According to r2SCAN meta-GGA, NbPt5Zn in P4/mmm, tetragonal has a small-sphere absorption in water over the 400–700 nm range of 6.1 μm²/μm³ and a small-sphere absorption in water over the 700–1350 nm range of 2.4 μm²/μm³.
According to r2SCAN meta-GGA, CoPt in P4/nmm, tetragonal has a small-sphere absorption in water over the 400–700 nm range of 13 μm²/μm³ and a small-sphere absorption in water over the 700–1350 nm range of 2.9 μm²/μm³.